DFT results

Within DFT-PBE, a C-on-N substitution (site 4 of 4) in α-silicon nitride (1-in-16 replacement) is found to have a lattice parameter a of 7.847 angstrom, a lattice parameter c of 5.665 angstrom, an average of the 3 shortest interatomic distances from the doping site of 1.820 angstrom and a volume change per atom of 1.055 %.

Within DFT (r2SCAN), a Cu-on-Mg substitution in cubic double perovskite barium magnesium tungstate (1-in-4 replacement) is found to have a lattice parameter a of 8.114 angstrom, an average of the 6 shortest interatomic distances from the doping site of 2.124 angstrom and a volume change per atom of -0.002 %.

Within DFT-PBEsol, AlInO3 [R3c, rhombohedral] is found to have a lattice parameter a of 5.150 angstrom, a lattice parameter c of 13.34 angstrom, a calculated density of 6.172 g/cm3, a mean nearest-neighbour distance of 1.935 angstrom and an average distance from In to its 6 nearest neighbors of 2.195 angstrom.

A Ge-on-Sb substitution in ullmannite-type PdSbS (1-in-8 replacement) was studied in DFT (r2SCAN), where its lattice parameter a equals 6.205 angstrom, its average of the 4 shortest interatomic distances from the doping site equals 2.500 angstrom and its volume change per atom equals -1.737 %.

Within DFT-PBE, AuCuSn2 [Imm2, orthorhombic] is found to have a lattice parameter a of 4.341 angstrom, a length of lattice vector b of 10.69 angstrom, a lattice parameter c of 7.452 angstrom, a calculated density of 9.561 g/cm3, a mean nearest-neighbour distance of 2.689 angstrom and a minimum interatomic distance of 2.517 angstrom.

Within DFT-PBEsol, a P-on-Te substitution (next to 1 Cu and 3 Ga) in copper gallium telluride [R3m, rhombohedral] (dopant: P, 12.5%) is found to have a lattice parameter a of 4.158 angstrom, a lattice parameter c of 20.49 angstrom, an average of the 4 shortest interatomic distances from the doping site of 2.368 angstrom and a volume change per atom of -4.965 %.

A Cd-on-In substitution (12-fold site) in LaRhIn5 [P4/mmm, tetragonal] (1-in-20 replacement) was studied in DFT (r2SCAN), where its lattice parameter a equals 4.709 angstrom, its lattice parameter c equals 7.618 angstrom, its average of the 12 shortest interatomic distances from the doping site equals 3.313 angstrom and its volume change per atom equals -0.322 %.

hafnium disulfide [P63/mmc, hexagonal] was studied in rev-vdW-DF2, where its lattice parameter a equals 3.513 angstrom, its lattice parameter c equals 12.33 angstrom, its calculated density equals 6.114 g/cm3, its mean nearest-neighbour distance equals 2.562 angstrom and its average layer spacing d_avg equals 6.165 angstrom. In experiments on HfS2 (hexagonal, P-3m1), the density is 6 g/cm³.